Simulation summary

Calculations on V$_2$Nb$_2$C$_3$ [C2/m, monoclinic] with PBEsol yield a Debye temperature from elastic constants of 684.6 K.
Calculations on CoNiMg$_2$Sb$_2$ [Ibam, orthorhombic] with MACE-MPA-0 (machine-learned potential) yield a Debye temperature from elastic constants of 259.1 K.
With PBEsol, we obtain for Ga3AlP2Sb2 [R3m] a Debye temperature from elastic constants of 318.4 K.
Calculations on ordered Hf$_{0.25}$Ti$_{0.75}$S$_2$ [R$\bar{3}$m, rhombohedral] with PBEsol yield a Debye temperature from elastic constants of 342.8 K.